Q: What does HSE06 ΔSCF on r²SCAN+rVV10 geometries give for a C atom (in a molecule with no bond to the surface; bonded to 3 C and Hf; one of 2 alike) of intact adsorbed Hf(MeCp)2Me(OMe) on α-cristobalite SiO2(101) with 2.4 OSiMe3 and 2.4 OH per nm² (coverage 0.61 per nm²) (remark: not checked against measurements; one of several forms of this termination)?
A: The core-level C 1s binding-energy shift (relative to C bonded to 3 C and Hf in gaseous Hf(MeCp)2Me(OMe)) is -0.90 eV.

Task: estimate the HSE06 ΔSCF on r²SCAN+rVV10 geometries result for a C atom (bonded to 3 H and N; one of 2 alike) of intact adsorbed HNMe2 on clean monoclinic HfO2(-111) slab (surface concentration Γ = 0.76 nm⁻²) (remark: not checked against measurements).
Answer: C 1s XPS chemical shift relative to C bonded to 3 H and N in gaseous dimethylamine (HNMe2) -0.06 eV